According to DFT (PBEsol), CoNiCu₄ [R-3m] has a formation energy of 0.6 eV per atom.
According to PBE+D3(BJ), InGa₇Se₇S [P3m1] has a formation energy of -0.6 eV per atom.
At the r2SCAN meta-GGA level, HfCo2PdSi4 [Pm] (remark: doubtful: it includes the strain energy of another functional's geometry) shows a formation energy of -0.3 eV per atom.
At the DFT (PBE) level, AgPbN [P63mc] shows a formation energy of 0.8 eV per atom.
According to PET-OMat-S (machine-learned potential), CsKAgSbCl₆ [P4₂/mmc] has a formation energy of -1.4 eV per atom.
At the rev-vdW-DF2 level, Sn2SSe [Pmn21] shows a formation energy of -0.5 eV per atom.
At the DFT (PBEsol) level, Co₃NiTi₂ [Amm2] shows a formation energy of -0.3 eV per atom.
At the r²SCAN+D3(BJ) level, LaBiAl₂O₆ [P4/nbm] shows a formation energy of -3.0 eV per atom.
According to DFT (PBEsol), BaSnZr₂O₆ [Pmm2] (remark: doubtful: it includes the strain energy of another functional's geometry) has a formation energy of -2.9 eV per atom.
According to DFT-LDA, KHfAsCl₂ [P-6m2] (remark: doubtful: it includes the strain energy of another functional's geometry) has a formation energy of -1.4 eV per atom.
At the PET-OMat-S+D3(BJ) (machine-learned potential) level, In₂GaSb₃ [I-4m2] shows a formation energy of 0.0 eV per atom.
At the DFT (PBE) level, Rb₂FeZn₄Sb₄ [Cmcm] shows a formation energy of -0.1 eV per atom.
At the r2SCAN meta-GGA level, BiO2 [P42/mnm] (started as rutile) shows a formation energy of -1.0 eV per atom.
At the r2SCAN meta-GGA level, ordered InTe₀.₅S₀.₅ [R-3m] shows a formation energy of -0.4 eV per atom.
According to DFT (PBEsol), rutile SnO₂ has a formation energy of -1.8 eV per atom. When it is measured, the formation enthalpy is -138.8 kcal/mol, or -2.006 eV/atom (rutile).
At the BLYP level, delafossite AgCoO2 [R-3m] shows a formation energy of -0.8 eV per atom.
According to vdW-DF-cx, AlB₇P₈ [P-6m2] (remark: doubtful: it includes the strain energy of another functional's geometry) has a formation energy of 0.2 eV per atom.
At the PET-OMat-S (machine-learned potential) level, In₄P₂AsSb [Cm] shows a formation energy of -0.2 eV per atom.
According to SevenNet-0 (machine-learned potential), SiCO₄ [P2₁] has a formation energy of -1.8 eV per atom.
At the rSCAN level, AgAlTe₂ [P-3m1] (remark: doubtful: it includes the strain energy of another functional's geometry) shows a formation energy of -0.2 eV per atom.
At the PET-OMat-S (machine-learned potential) level, Co3NiGeSi3 [Pm] shows a formation energy of -0.4 eV per atom.
At the DFT-LDA level, Au₂PdSn [P-6m2] shows a formation energy of 0.0 eV per atom.
According to SevenNet-0+D3(BJ) (machine-learned potential), In2Ga5N7 [I-4m2] has a formation energy of -0.4 eV per atom.
At the MACE-MPA-0 (machine-learned potential) level, ordered Mg₀.₇₅Zn₀.₂₅O [Cm] shows a formation energy of -2.5 eV per atom.